Calculated properties

DFT-HSE06 predicts that Sn2Pb3Si3 [Amm2] (-1.5% biaxial strain in the (001) plane) has a computed energy band gap of 0.00 eV. SOGGA predicts that tetragonal Sr$_5$Se$_4$Te [I4/m] has a directionally averaged hole effective mass (harmonic mean) of 0.380 m₀, a polycrystalline shear modulus in the Voigt-Reuss-Hill approximation of 27.35 GPa, a VRH-averaged elastic modulus E of 67.80 GPa, an elastic tensor component C$_{11}$ of 94.69 GPa and an elastic tensor component C$_{12}$ of 22.91 GPa.